Crystal	System	Theory	Remark	Mean initial-state chemical shift in O 1s binding energy with respect to the same sites in the defect-free host [eV]
amorphous In-Ga-Zn oxide (In:Ga:Zn = 1:1:2)	10 non-hydroxyl O atoms (those within 4 Å of the defect) at interstitial H (charge +1; as a hydroxyl; nearest metals Zn at 2.5 Å, Zn at 2.5 Å, In at 2.7 Å, In at 2.7 Å and In at 2.7 Å)	r2SCAN meta-GGA	not checked against measurements; a learned potential made the glass; includes a lasting rearrangement of the glass; without the cell's charged background, about 0.2 eV higher per unit of positive charge	0.10
amorphous In-Ga-Zn oxide (In:Ga:Zn = 1:4:1)	13 O atoms (those within 4 Å of the defect) at interstitial H (charge -1; as H on metal; nearest metals Ga at 1.6 Å, Ga at 1.8 Å, Zn at 2.8 Å, Ga at 3.1 Å and In at 3.2 Å)	r2SCAN meta-GGA	not checked against measurements; a learned potential made the glass; usually not the lowest form at this charge; without the cell's charged background, about 0.2 eV higher per unit of positive charge	-0.13
a-InGaO (In:Ga = 1:5)	12 O atoms (those within 4 Å of the defect) at an O vacancy holding one H (charge +1; as H on metal; the missing O was bonded to 3 Ga; nearest metals Ga at 1.8 Å, Ga at 1.9 Å, Ga at 2.2 Å, Ga at 3.6 Å and Ga at 3.8 Å)	r2SCAN meta-GGA	not checked against measurements; a learned potential made the glass; without the cell's charged background, about 0.2 eV higher per unit of positive charge	0.15